Within r2SCAN, LiSr(CN2)(OCN) in Cmcm is found to have a ΔE_f of -1.01 eV atom⁻¹.
K₃Cu₂MgF₉ in Cmcm was studied in r2SCAN, where its net magnetization equals 0.00 μ_B/atom.
Within r²SCAN+rVV10, Rb₈HfS₄ in F-43m is found to have a compression modulus of 7 GPa.
HgZn₂Al₂ in Immm was studied in r²SCAN+rVV10, where its ΔE_f equals 0.10 eV atom⁻¹.
V₃O₇ in R3m was studied in r²SCAN+U, where its modulus of rigidity (G) equals 4 GPa and its Young modulus equals 11 GPa.
Experiment gives LiNiO2 (rhombohedral CsCl2I type, R-3m) a density of 4.81 g/cm³. LiNiO2 in I41/amd was studied in r²SCAN+U, where its ρ equals 4.91 g/cc, its energy above the lowest-energy combination of other phases equals 30 meV/atom and its N(E_F) equals 0.15 per eV per atom.
Within full matrix elements in PBEsol, on HSE06's bands, LiAlSi₃C₄ in Pmn2₁ (carriers: holes) is found to have a hole mobility μ_h (full matrix elements) of 260 cm2/V·s.
a (010)-oriented Sc₃GeSe₂ surface in Immm was studied in r2SCAN, where its work function equals 3.32 eV.
Within r2SCAN, B₂₂P₃S₄ in P-3m1 is found to have a ΔE_f of -0.36 eV atom⁻¹.
NiCuAl₃Ge in R3m (spin-orbit: if heavy) was studied in phonons alone in r²SCAN, at 300 K, where its phonon-limited electrical resistivity at 300 K (r2SCAN, including any spin-orbit correction) equals 7.11 μΩ-cm and its electronic mean free path ℓ at T = 300 K from r²SCAN, with any spin–orbit coupling correction included equals 15.0 nm.
Within r2SCAN, Mg₃In₃Ge₂ in P6₃/mcm is found to have a hyperbolic window width ΔE of 0.00 eV, a chroma C* of 1, a L* of 93, a red–green coordinate a* of 0.00, a b* (yellowness/blueness) of -1 and a lowest principal plasma energy of 5.07 eV.
Within strained cells' levels (r²SCAN, without spin-orbit coupling), BaHgSnP₂ in Cc (temperature: 600, bands: hse06, carriers: holes, doping: 19) is found to have a valence-band deformation potential of 0.9 eV.